First-principles data

| compound | space group | system | theory | result |
|---|---|---|---|---|
| orthorhombic Co2PdSi6 | No. 71 | - | GGA-PBEsol | density of states within about 0.2 eV of the Fermi energy 0.294 states/eV per atom |
| WNI | - | 2D form | GGA-PBE | ⟨dNN⟩ 2.329 Å; thickness between the outermost atoms 2.937 Å; unit-cell edge length a 3.293 Å; average distance from the I site to its 3 nearest neighbors 2.944 Å |